Compound & Symmetry & Theory & Reflectance (450 nm) [%] & Reflectance (550 nm) [%] & Reflectance (633 nm) [%] & Reflectance (650 nm) [%] \\
\hline
Li2IrSi3 & P6_3/mmc, No. 194 & r2SCAN meta-GGA & 45 & 47 & 42 & 40 \\
Sr2Pt3CuGe4 & P-4m2, No. 115 & r2SCAN meta-GGA & 47 & 58 & 65 & 65 \\
NbRu2Zn & Fm-3m, No. 225 & r2SCAN meta-GGA & 59 & 56 & 53 & 53 \\
Cs3Ag2PbBr9 & P-3m1, No. 164 & r²SCAN+rVV10 & 5 & 7 & 5 & 5 \\
YNi3Si3 & I4/mmm & r2SCAN meta-GGA & 40 & 43 & 44 & 44 \\
PdCuAg & C2/m, No. 12 & r2SCAN meta-GGA & 51 & 59 & 64 & 64 \\
La2RhPt4Ga3 & P-4m2, No. 115 & r2SCAN meta-GGA & 47 & 57 & 58 & 58 \\
MgPd8Zn2 & C2/m, No. 12 & r2SCAN meta-GGA & 56 & 61 & 63 & 64 \\
Zr4IrZn3 & Pmmm, No. 47 & r2SCAN meta-GGA & 51 & 56 & 59 & 59 \\
ZrCu2Zn & F-43m & r2SCAN meta-GGA & 44 & 38 & 50 & 51 \\
TmNiC2 & Amm2, No. 38 & r2SCAN meta-GGA & 32 & 41 & 44 & 45 \\
MgPd9In2 & P4/mmm, No. 123 & r2SCAN meta-GGA & 61 & 65 & 64 & 63 \\